r2SCAN run on Ba2 In1 Ir1 O6 (C2/m, no. 12), (100) surface, BaO (out of Ba₂InIrO) termination above 2 O, BaInIr (out of Ba₂InIrO) and O finished: moment within spheres of topmost atoms (Ir) = 0.73 μB
r2SCAN with HSE06 band edges run on YCuTeS (P21/c), N on S's site, in the growth that favours it most finished: formation energy with Fermi level in mid gap = 1.82 eV
r2SCAN run on beta-Al2TiO5 (Cmcm), (011) surface, ending in O over TiO finished: theoretical gap at face = 3.47 eV
r2SCAN run on GdTa0.625Nb0.375O4 (C2/c), random alloy finished: mean sizes of spin moments in atomic spheres (Gd) = 6.88 μB
r2SCAN with HSE06 band edges run on MgS (F-43m), interstitial S, in the growth that favours it most finished: formation energy with Fermi level in mid gap = 1.56 eV
r2SCAN run on BN₀.₉₆₉As₀.₀₃₁ (F4̄3m, no. 216), substitutionally disordered alloy finished: mixing energy = 109.9 meV/atom, interaction parameter = 7.374 eV per shared site, density = 3.64 g/cm³, volume above Vegard's law = 0.5 %
r2SCAN with HSE06 band edges run on β-Ga₂O₃, oxygen self-interstitial (Oᵢ) (remark: further charges may be stable) finished: emission width at 300 K (electron capture at charge +1) = 0.78 eV
r2SCAN run on monoclinic ZrO₂, lanthanum–tantalum defect pair (LaZr–TaZr) finished: lowest energy found relative to the nearest pair (charge 0, 4.56 Å apart) = 0.18 eV
r2SCAN with HSE06 band edges run on CuInSiS4 (I-4), S vacancy finished: emission width at 300 K (hole capture at charge -1) = 0.38 eV
r2SCAN run on CuSi2P3 (Cc), (110) surface, ending in Cu over P and Cu finished: work function = 4.8 eV
r2SCAN run on Sc6CoSb2 (P-62m), (0001) surface, ending in Sc3Co over Sc3Sb2 finished: work function = 3.0 eV
r2SCAN+U run on trirutile Cr₂WO₆, (100) surface, 3 O termination above Cr₂W finished: filled surface states above valence top = 0.63 eV, tensile surface stress averaged over directions = 0.5 N/m